With r²SCAN+D3(BJ), we obtain for WTe2 (space group Pmn21) (-1% uniaxial strain along [010]) a distance from W to its farthest first-shell neighbor of 2.829 Å and an average Poisson strain of 0.272 %.
Calculations on ordered W0.5Mo0.5S0.75Se1.25 (space group No. 6) (biaxially strained by +2.4% in the (001) plane) with PBE+D3(BJ) yield a distance from W to its farthest first-shell neighbor of 2.553 Å and a lattice strain perpendicular to the (001) planes of -0.892 %.